Calculated properties

Formula & Functional & Remark & Dissociation energy at 0 K [eV] \\
\hline
gas-phase O$_{2}$CH elimination from Ag(O$_{2}$CH)⁺ leaving bare Ag⁺ & ωB97M-V//ωB97X-D3(BJ) & not checked against measurements & 1.20 \\
gas-phase dissociation AlMe(NCO)⁺ → AlMe + NCO⁺ & ωB97M-V//ωB97X-D3(BJ) & not checked against measurements & 8.60 \\